DFT results

At the r²SCAN-D4//ωB97X-D3(BJ) level, the O₂CH-loss channel giving rearranged [Cu(O₂CH)]⁻ in gas-phase DEA to Cu(O₂CH)₂ (remark: not checked against measurements) shows a thermochemical threshold at 0 K of 2.32 eV.
According to B2GP-PLYP-D3(BJ)//ωB97X-D3(BJ), the gas-phase ion-pair formation e⁻ + BaH → Ba⁺ + H⁻ + e⁻ (remark: not checked against measurements) has a thermochemical threshold at 0 K of 6.53 eV.
At the B2GP-PLYP-D3(BJ)//ωB97X-D3(BJ) level, the gas-phase dissociative ionization e⁻ + SiHClBr2 → SiHBr2 + Cl⁺ + 2 e⁻ (remark: not checked against measurements) shows a thermochemical threshold at 0 K of 17.43 eV.
According to B2GP-PLYP-D3(BJ)//ωB97X-D3(BJ), the gas-phase dissociative electron attachment e⁻ + HfCl3(OtBu) → HfCl3 + OtBu⁻ (remark: not checked against measurements) has a thermochemical threshold at 0 K of 3.87 eV.
At the B2GP-PLYP-D3(BJ)//ωB97X-D3(BJ) level, the gas-phase dissociative ionization e⁻ + SiCl2(NEt2) → SiCl(NEt2)⁺ + Cl + 2 e⁻ (remark: not checked against measurements) shows a thermochemical threshold at 0 K of 10.93 eV.
According to PBE0-D3(BJ)//ωB97X-D3(BJ), the gas-phase dissociative ionization e⁻ + SiCpH2 → SiCpH + H⁺ + 2 e⁻ (remark: not checked against measurements) has a thermochemical threshold at 0 K of 15.81 eV.
According to r²SCAN-D4//ωB97X-D3(BJ), the gas-phase dissociative ionization e⁻ + Ru(acac)2(CO)2 → Ru(acac)(CO)2 + acac⁺ (rearranged) + 2 e⁻ (acac: acetylacetonato) (remark: not checked against measurements) has a thermochemical threshold at 0 K of 11.70 eV.
At the r²SCAN-D4//ωB97X-D3(BJ) level, the gas-phase dissociative ionization e⁻ + PH2(NCO) → PH(NCO) + H⁺ + 2 e⁻ (remark: not checked against measurements) shows a thermochemical threshold at 0 K of 16.68 eV.
At the r²SCAN-D4//ωB97X-D3(BJ) level, the dissociation of an isolated FeI₂(CO) molecule into FeI(CO) and I⁻ upon capture of a free electron (remark: not checked against measurements) shows a thermochemical threshold at 0 K of -0.90 eV.
According to PBE0-D3(BJ)//ωB97X-D3(BJ), the formation of the Rh(CO)₃⁺/H⁻ ion pair in electron collisions with free RhH(CO)₃ molecules (remark: not checked against measurements) has a thermochemical threshold at 0 K of 9.84 eV.
According to PBE0-D3(BJ)//ωB97X-D3(BJ), the gas-phase ion-pair formation e⁻ + Ti(iPr)(OMe)3 → Ti(OMe)3⁺ + iPr⁻ + e⁻ (remark: not checked against measurements) has a thermochemical threshold at 0 K of 9.04 eV.
At the B2GP-PLYP-D3(BJ)//ωB97X-D3(BJ) level, the gas-phase ion-pair formation e⁻ + Ir(C5Me5)(CO) → Ir(C5Me5)⁻ + CO⁺ + e⁻ (remark: not checked against measurements; a ground state's spin is unsure) shows a thermochemical threshold at 0 K of 16.26 eV.
At the CCSD(T)//ωB97X-D3(BJ) level, the gas-phase negative-ion formation process HfBr + e⁻ → Br⁻ + Hf (remark: not checked against measurements; an atom's spin-orbit lowering may be too small) shows a thermochemical threshold at 0 K of 1.12 eV.
At the B2GP-PLYP-D3(BJ)//ωB97X-D3(BJ) level, the gas-phase dissociative ionization e⁻ + SiCl2(OSiMe3) → SiCl(OSiMe3) + Cl⁺ + 2 e⁻ (remark: not checked against measurements) shows a thermochemical threshold at 0 K of 15.67 eV.
According to PBE0-D3(BJ)//ωB97X-D3(BJ), the gas-phase dissociative ionization e⁻ + RhMe → Rh + CH3⁺ + 2 e⁻ (remark: not checked against measurements; a ground state's spin is unsure; an atom's spin-orbit lowering may be too small) has a thermochemical threshold at 0 K of 12.32 eV.
At the PBE0-D3(BJ)//ωB97X-D3(BJ) level, the gas-phase dissociative electron attachment e⁻ + Ru(acac)(CO)2 → Ru(CO)2 + acac⁻ (acac: acetylacetonato) (remark: not checked against measurements) shows a thermochemical threshold at 0 K of 1.67 eV.
According to ωB97M-V//ωB97X-D3(BJ), the gas-phase ion-pair formation e⁻ + InMe2(NSi2H6) → InMe(NSi2H6)⁺ + CH3⁻ + e⁻ (remark: not checked against measurements) has a thermochemical threshold at 0 K of 9.02 eV.
At the ωB97M-V//ωB97X-D3(BJ) level, the gas-phase dissociative ionization e⁻ + Ru(allyl)Br(CO)2 → Ru(allyl)(CO)2 + Br⁺ + 2 e⁻ (remark: not checked against measurements) shows a thermochemical threshold at 0 K of 14.23 eV.
According to PBE0-D3(BJ)//ωB97X-D3(BJ), the gas-phase dissociative ionization e⁻ + WOF4 → WF4⁺ + O + 2 e⁻ (remark: not checked against measurements) has a thermochemical threshold at 0 K of 15.92 eV.
According to ωB97M-V//ωB97X-D3(BJ), the gas-phase dissociative electron attachment e⁻ + NiF(dmap) → Ni(dmap)⁻ + F (dmap: 1-dimethylamino-2-propoxo) (remark: not checked against measurements; a ground state's spin is unsure) has a thermochemical threshold at 0 K of 5.02 eV.
According to CCSD(T)//ωB97X-D3(BJ), the ionizing collision of an electron with a free Se(CF₃)Cl molecule producing Se(CF₃) + Cl⁺ + 2e (remark: not checked against measurements) has a thermochemical threshold at 0 K of 15.45 eV.
According to CCSD(T)//ωB97X-D3(BJ), the gas-phase ion-pair formation e⁻ + BH2(NEtMe) → BH(NEtMe)⁺ + H⁻ + e⁻ (remark: not checked against measurements) has a thermochemical threshold at 0 K of 10.02 eV.
At the PBE0-D3(BJ)//ωB97X-D3(BJ) level, the gas-phase dissociative ionization e⁻ + MgH(NMe2) → Mg(NMe2)⁺ + H + 2 e⁻ (remark: not checked against measurements; a ground state's spin is unsure) shows a thermochemical threshold at 0 K of 9.55 eV.
At the ωB97M-V//ωB97X-D3(BJ) level, the gas-phase dissociative electron attachment e⁻ + GeMeF → GeF + CH3⁻ (remark: not checked against measurements) shows a thermochemical threshold at 0 K of 2.73 eV.
According to PBE0-D3(BJ)//ωB97X-D3(BJ), the gas-phase dissociative electron attachment e⁻ + SeMe(vinyl) → SeMe + C2H3⁻ (remark: not checked against measurements) has a thermochemical threshold at 0 K of 2.59 eV.
According to PBE0-D3(BJ)//ωB97X-D3(BJ), the ionizing collision of an electron with a free ZnBr₂ molecule producing ZnBr + Br⁺ + 2e (remark: not checked against measurements) has a thermochemical threshold at 0 K of 15.53 eV.
At the B2GP-PLYP-D3(BJ)//ωB97X-D3(BJ) level, the gas-phase ion-pair formation e⁻ + GeCl2I → GeClI⁺ + Cl⁻ + e⁻ (remark: not checked against measurements) shows a thermochemical threshold at 0 K of 7.93 eV.
At the ωB97M-V//ωB97X-D3(BJ) level, the gas-phase ion-pair formation e⁻ + Ca(allyl)2 → Ca(allyl)⁺ + allyl⁻ + e⁻ (remark: not checked against measurements) shows a thermochemical threshold at 0 K of 7.29 eV.
According to PBE0-D3(BJ)//ωB97X-D3(BJ), the gas-phase dissociative ionization e⁻ + Si(NMe2)3(OMe) → Si(NMe2)2(OMe) + NMe2⁺ + 2 e⁻ (remark: not checked against measurements; a ground state's spin is unsure; the ion is taken intact, though it has a lower isomer) has a thermochemical threshold at 0 K of 12.74 eV.
At the PBE0-D3(BJ)//ωB97X-D3(BJ) level, gas-phase negative ion formation via e⁻ + SiF₂ClI → SiF₂I⁻ + Cl (remark: not checked against measurements) shows a thermochemical threshold at 0 K of 1.90 eV.
According to CCSD(T)//ωB97X-D3(BJ), the gas-phase electron–MgF(OH) collision process yielding the Mg(OH)⁺ fragment ion, a neutral F atom and 2 free electrons (remark: not checked against measurements) has a thermochemical threshold at 0 K of 13.48 eV.
At the r²SCAN-D4//ωB97X-D3(BJ) level, the ionizing electron–SeH(SH) collision in the gas phase that yields the SeH cation, a neutral SH fragment and 2 free electrons (remark: not checked against measurements) shows a thermochemical threshold at 0 K of 12.15 eV.